Within PBEsol+U+V (each end's U and V by linear response), LiMnSi2O6 (C2/c, #15) (element: Li) is found to have an average voltage for full Li extraction (PBEsol+U+V) of 4.57 V.